Calculated properties

CuVSbO₆ (Pc)
functional: harmonic phonons (r2SCAN+U, with PBEsol+U's Born charges)
r2SCAN+U frequency of the lowest zone-center optical mode (imaginary reported as negative): 88 cm⁻¹
ω_max(Γ) (r2SCAN+U, no LO-TO splitting): 834 cm⁻¹
lowest vibrational frequency among modes that double the unit cell (r2SCAN with Hubbard U, negative for an unstable mode): 57 cm⁻¹
r2SCAN+U most negative phonon frequency (0 if no imaginary modes): 0 cm⁻¹
upper limit of the r²SCAN+U phonon spectrum: 848 cm⁻¹
r²SCAN+U mean phonon frequency ⟨ω⟩: 383 cm⁻¹

BaMn₂CmO₆ (P4/mmm)
functional: r2SCAN+U, harmonic
r2SCAN+U frequency of the lowest zone-center optical mode (imaginary reported as negative): 12 cm⁻¹
ω_max(Γ) (r2SCAN+U, no LO-TO splitting): 605 cm⁻¹
lowest vibrational frequency among modes that double the unit cell (r2SCAN with Hubbard U, negative for an unstable mode): -118 cm⁻¹
r2SCAN+U most negative phonon frequency (0 if no imaginary modes): -118 cm⁻¹
upper limit of the r²SCAN+U phonon spectrum: 609 cm⁻¹

SrFeTeO6 (C2)
functional: harmonic phonons (r2SCAN+U, with PBEsol+U's Born charges)
r2SCAN+U frequency of the lowest zone-center optical mode (imaginary reported as negative): 124 cm⁻¹
ω_max(Γ) (r2SCAN+U, no LO-TO splitting): 716 cm⁻¹
lowest vibrational frequency among modes that double the unit cell (r2SCAN with Hubbard U, negative for an unstable mode): 31 cm⁻¹
r2SCAN+U most negative phonon frequency (0 if no imaginary modes): 0 cm⁻¹
upper limit of the r²SCAN+U phonon spectrum: 726 cm⁻¹
r²SCAN+U mean phonon frequency ⟨ω⟩: 368 cm⁻¹

CuHgMn₂O₆ (C2/m)
functional: harmonic phonons (r2SCAN+U, with PBEsol+U's Born charges)
r2SCAN+U frequency of the lowest zone-center optical mode (imaginary reported as negative): 67 cm⁻¹
r²SCAN+U mean phonon frequency ⟨ω⟩: 385 cm⁻¹
r2SCAN+U ZPE: 71.6 meV/atom
upper limit of the r²SCAN+U phonon spectrum: 707 cm⁻¹
CV/V (r2SCAN+U, harmonic, T = 298 K): 2.128 MJ/(m³·K)